Calculations on D022 TiAl3 (I4/mmm) with anisotropic Eliashberg theory in PBEsol yield a superconducting temperature by anisotropic Eliashberg theory of 0.0 K. With r2SCAN+rVV10, we obtain for K₂BeGeSe₄ (#121) a net magnetic moment of 0.00 μB/atom. Calculations on Rb₂LiAlF₆ (rubidium lithium aluminum fluoride) (#225) with the Bethe-Salpeter equation for an X-ray absorption spectrum (on r2SCAN's bands) yield a cross-section at the first peak of the Li K edge by the Bethe-Salpeter equation of 30 Mb. With r2SCAN+rVV10, we obtain for ZrNbTe₂I₂ (#44) a largest atomic moment of 0.69 μB, a magnetisation of 0.00 T and a lead of parallel spins over the best other order of -71 meV per magnetic atom. Calculations on ordered BaGe₂.₅Si₁.₅O₉ (#174) with r2SCAN+rVV10 yield a formation energy of -2.52 eV/atom. With RPBE, we obtain for SrTl₃ intermetallic (#221) (compare: mixture) a volume in RPBE of 33.59 Å³ per atom and a formation energy in RPBE of -0.218 eV per atom. Calculations on Na₂LiAlF₆ (sodium lithium aluminum fluoride) (#142) with PBE0 yield a formation energy of -3.31 eV/atom. Calculations on PbSn₂GeS₄ (#160) with DFT-r2SCAN yield a volume of 24.5 Å³/atom.